{"compound": "tetragonal Ca5Pd2As", "space_group": "I4/mcm", "method": "r2SCAN", "bulk modulus B [GPa]": 43}
{"compound": "tetragonal Zn26AuO27", "space_group": "I4/mmm", "method": "r2SCANh", "enthalpy of formation [eV per atom]": -1.47}
{"compound": "chrysoberyl (beryllium aluminum oxide)", "system": "nitrogen substitutional on oxygen", "method": "the study of a defect (r2SCAN, against HSE06's band edges)", "energy of formation of the defect with the Fermi energy at the gap centre, in the growth limit that favours it [eV]": 1.51}
{"compound": "Be2Ge2AsP3", "space_group": "C2", "method": "r2SCAN", "ρ [g cm⁻³]": 3.81, "energy relative to the most stable decomposition products [meV/atom]": 4, "E_coh [eV per atom]": 3.86}
{"compound": "triclinic KNb13O33", "space_group": "P1", "method": "r2SCAN", "shear modulus μ [GPa]": 60, "Young modulus [GPa]": 160}
{"compound": "monoclinic ScBO3 (scandium borate)", "space_group": "C2/c", "method": "r2SCAN", "ρ [g cm⁻³]": 3.33, "energy relative to the most stable decomposition products [meV/atom]": 30, "E_coh [eV per atom]": 6.99, "measured": "ScBO3 (calcite, R-3c): density = 3.47 g/cm³ (X-ray)"}
{"compound": "SrZrB2S6", "space_group": "R-3", "method": "r2SCAN", "computed bandgap energy [eV]": 1.98}
{"compound": "monoclinic NaCaBiMoO6", "space_group": "P2_1", "method": "HSE06", "computed bandgap energy [eV]": 4.05}